Simulation summary

orthorhombic perovskite potassium niobium oxide (sheared by +2.25% between the [001] and [100] axes) was studied in evGW0@r2SCAN, where its calculated energy gap equals 3.82 eV.

hexagonal Mn3Ge (biaxially strained by +1.2% in the (11-20) plane) was studied in PBEsol+DMFT, where its calculated energy gap equals 0.00 eV. In experiments on unstrained Mn3Ge (phase not stated), the band gap is 0 eV (a metal, no gap).

antifluorite Li2Te (space group Fm-3m) was studied in DSH, where its calculated energy gap equals 3.71 eV.

Ac4Se3SBr4 (space group I-42m) was studied in r2SCAN, where its calculated energy gap equals 3.05 eV.

Within LDA (VWN), AuCuGa2O4 (space group P-6m2, #187) (16 GPa) is found to have a calculated energy gap of 0.45 eV.

Within HSE06, Pb2GeS2Se (space group I4/mmm, #139) (using the Pb2SnS2Se cell parameters) is found to have a calculated energy gap of 1.05 eV.

Au4Cd2Sn3BiSb2 (space group I-42m, #121) was studied in HSE06, where its calculated energy gap equals 0.00 eV.

Within HSE06, Ti2V2CN (space group Imm2, #44) is found to have a calculated energy gap of 0.00 eV.